Simulation summary

At the PBE+D3(BJ) level, v_Si^{×} in Li4Mg2SiSn in No. 35 (32-atom simulation cell) (remark: doubtful: the moment doesn't fit the electron count, so bands are partly filled on this k-mesh) shows a calculated energy gap between occupied and unoccupied states of 0.000 eV.
At the PBEsol level, HfVTi2Si8 in No. 8 shows a crystallographic density D_x of 5.393 g/cm³, an average nearest-neighbour interatomic distance of 2.485 angstrom, a cell parameter a of 15.22 angstrom, a cell parameter along the b axis of 3.528 angstrom, a c of 7.138 angstrom and an angle between the a and c axes of the conventional cell of 118.0 degrees.
At the HSE06 level, v_S^{×} in MgZnSSe in No. 156 (36-atom simulation cell) shows a calculated widest band gap in the vicinity of the Fermi level of 2.430 eV and a calculated energy gap between occupied and unoccupied states of 2.430 eV.
At the PBE level, As_Te in Li3SbTe4 in No. 215 (on 1 of 16 sublattice sites) shows a net magnetic moment of the simulation cell (spin only) of 0.998 Bohr magnetons and a maximum local spin moment of 0.296 Bohr magnetons.
In experiments on undoped Li3Bi (Fm-3m), the band gap is 0.7 eV (thermal gap). At the HSE06@PBE level, Sb_Bi in Li3Bi (lithium bismuthide) in No. 194 (on 1 of 6 sublattice sites) shows a calculated widest band gap in the vicinity of the Fermi level of 0.856 eV and a calculated energy gap between occupied and unoccupied states of 0.856 eV.
At the r2SCAN level, Ga_Si in MgHfSi2O7 in No. 5 (on 1 of 6 sublattice sites) shows a net magnetic moment of the simulation cell (spin only) of 1 Bohr magnetons and a maximum local spin moment of 0.149 Bohr magnetons.
At the PBE level, YInAl2O6 in No. 146 shows a calculated band-gap energy of 3.44 eV.
According to revPBE, a (11-20)-oriented 2H-gallium antimonide surface (film thickness 4.4 Å) (remark: doubtful: it includes the strain energy of another functional's geometry) has a surface energy σ of 0.26 J m⁻².
According to PBEsol, a sheet of Mg2CaCl6 has an EA of 2.71 eV.
At the r2SCAN level, Sn2GeN4 in No. 11 shows an energy of mixing ΔE_mix (reference states: Ge3N4 and Sn3N4, both in space group P63/m) of 39.18 meV per atom.
At the PBEsol level, In2GaP2As in No. 119 shows a mean atomic volume of 24.4 A^3/atom.
According to PBEsol, a (010)-oriented Sc2GeHfO7 surface in No. 8 (film thickness 4.4 Å) has a valence band maximum below the vacuum level of 5.81 eV.
According to PBEsol, Zr_Nb (site 1 of 4) in TaNb4N5 in No. 38 (25% Zr doping) has a near-Fermi-level density of states (DOS, window half-width ≈ 0.4 eV) of 0.289 states/eV per atom.
According to Stillinger-Weber (force field), Zn12SeSTe10 in No. 1 has a mean atomic volume of 27.1 A^3/atom.
According to PBE, Zr_Ti^{×} (site 1 of 2) in Zr2Ti3N5 in No. 166 (40-atom cell, μ_i = μ_i(pure element)) has an E_form of 0.11 eV.
At the r2SCAN+rVV10 level, a sheet of WMoO6 in Pmc21 (2 layers) (remark: doubtful) shows a valence band maximum below the vacuum level of 9.17 eV.